DFT results

When Au3 Cu3 Ga2 [Pmmm] is calculated with r²SCAN, the N(E) within ~0.2 eV of EF is 0.272 states/eV per atom, the shear modulus (VRH average) is 19.80 GPa, the Young's modulus (Voigt–Reuss–Hill average) is 56.77 GPa, the isotropic Poisson ratio (VRH) is 0.434, the longitudinal wave velocity of the polycrystalline aggregate is 3.611 km/s and the speed of sound (shear waves, polycrystal) is 1.233 km/s.

When Pd5 Ti3 [P4/mmm] (uniaxially strained by +2.4% along [100], zero transverse strain) is calculated with PBEsol, the N(E) within ~0.2 eV of EF is 0.679 states/eV per atom, the E_strain is 4.915 meV/atom and the uniaxial stress (tension positive) is 4.862 GPa.

We ran HSE12s on Ir5GaAl4 [P4/mmm] (+1.5% shear strain between [110] and [001]) and found that its N(E) within ~0.2 eV of EF is 0.181 states/eV per atom, its E_strain is 1.289 meV/atom and its shear stress τ is 2.069 GPa.

When B1 Ni2 [I4/mcm] (uniaxial [001] strain of +1%) is calculated with AM05, the N(E) within ~0.2 eV of EF is 0.604 states/eV per atom.

We ran r²SCAN+SOC on Ag1 Al2 Cu2 Rh3 [Pmmm] and found that its N(E) within ~0.2 eV of EF is 0.349 states/eV per atom.

When Mg6 Pt1 Rh2 [P-3m1] (under biaxial strain of -2% in the (0001) plane) is calculated with r²SCAN, the N(E) within ~0.2 eV of EF is 0.254 states/eV per atom, the E_strain is 8.709 meV/atom and the mean in-plane stress σ∥ (positive = tensile) is -4.360 GPa.

We ran MVS on Ge3 Pb1 Se6 [Pm] ([100], [010] shear strain component = +6.75%) and found that its N(E) within ~0.2 eV of EF is 0.269 states/eV per atom.

When Pt2 Si1 [I4/mmm] ((100)-plane biaxial strain: +3.6%, cell clamped out of plane) is calculated with PBEsol, the N(E) within ~0.2 eV of EF is 0.259 states/eV per atom, the mean carrier speed at the Fermi energy is 10.48 10⁵ m/s, the E_strain is 52.05 meV/atom and the mean in-plane stress σ∥ (positive = tensile) is 13.94 GPa.

When Nb1 W7 [P4/mmm] (uniaxial [110] strain of +3.6%) is calculated with HSE06, the N(E) within ~0.2 eV of EF is 0.295 states/eV per atom, the E_strain is 27.77 meV/atom and the uniaxial stress (tension positive) is 14.83 GPa.

We ran PBEsol on Co1 Pt3 Si4 Y2 [P-4m2] and found that its N(E) within ~0.2 eV of EF is 0.485 states/eV per atom, its spin polarization near EF is 11.90 %, its shear modulus (VRH average) is 59.54 GPa, its Young's modulus (Voigt–Reuss–Hill average) is 159.5 GPa, its C11 is 236.6 GPa and its C12 is 98.87 GPa.

We ran PBEsol+SOC on Pt1 Ti3 [Pm-3n] and found that its N(E) within ~0.2 eV of EF is 1.281 states/eV per atom.

We ran HSEsol on D022 VAl3 ([100], [001] shear strain component = +2.4%) and found that its N(E) within ~0.2 eV of EF is 0.117 states/eV per atom.

When In1 Mn2 Rh3 [P4/mmm] (uniaxial [001] strain of +0.8%) is calculated with EV93, the N(E) within ~0.2 eV of EF is 0.642 states/eV per atom, the spin polarization near EF is 71.73 % and the max. atomic spin moment ms is 3.536 μB.

When Li4 Mn1 Pd5 [P4/mmm] is calculated with HSE06 (remark: not the ground state; doubtful), the N(E) within ~0.2 eV of EF is 0.182 states/eV per atom.

We ran r²SCAN on Ba2 Nb1 O6 Ti1 [P4/mmm] ([100], [001] shear strain component = +3.38%) and found that its N(E) within ~0.2 eV of EF is 0.213 states/eV per atom, its E_strain is 5.053 meV/atom and its shear stress τ is 3.616 GPa.

We ran HSEsol on Ag3 Pt4 W1 [I4/mmm] and found that its N(E) within ~0.2 eV of EF is 0.308 states/eV per atom.

We ran vdW-DF-C09 on Cu2 Mo1 Pt3 [P4/mmm] (under biaxial strain of +0.5% in the (001) plane) and found that its N(E) within ~0.2 eV of EF is 0.612 states/eV per atom.

We ran PBEsol on Ag5 In2 Sn2 [P-3m1] (external pressure of 0.5 GPa) (remark: doubtful: the average over energy may be far from the value at the Fermi level itself, and can even change the other way) and found that its N(E) within ~0.2 eV of EF is 0.279 states/eV per atom.

We ran r²SCAN on CaLa2RhO6 [R-3] (-1.5% biaxial strain in the (0001) plane) (remark: doubtful: the average over energy may be far from the value at the Fermi level itself, and can even change the other way) and found that its N(E) within ~0.2 eV of EF is 0.493 states/eV per atom.

When MAX-phase Ta2GaC (external pressure of 8 GPa) is calculated with rSCAN, the N(E) within ~0.2 eV of EF is 0.336 states/eV per atom.

We ran WC on fluorite-type AuIn2 (under biaxial strain of -1.5% in the (110) plane) and found that its N(E) within ~0.2 eV of EF is 0.342 states/eV per atom and its mean carrier speed at the Fermi energy is 11.54 10⁵ m/s.

We ran MS0 on As2 Ga2 Se3 Te3 [P2/m] (uniaxial [010] strain of -1%) and found that its N(E) within ~0.2 eV of EF is 0.349 states/eV per atom.

We ran WC on hexagonal HfB2 (uniaxial [0001] strain of +2%) and found that its N(E) within ~0.2 eV of EF is 0.101 states/eV per atom.

When Zr3Mn2Cu [Cmmm] is calculated with r²SCAN, the N(E) within ~0.2 eV of EF is 0.795 states/eV per atom.